With HSE06+D3(BJ), we obtain for Sn2O3 [C2/m] (-2% biaxial strain in the (001) plane) a lowest optical phonon at the zone centre (negative if imaginary) of 78.71 cm⁻¹.

Calculations on Ag$_2$Al$_4$CuIr [P3m1] with HSE06 yield a lowest optical phonon at the zone centre (negative if imaginary) of 38.93 cm⁻¹.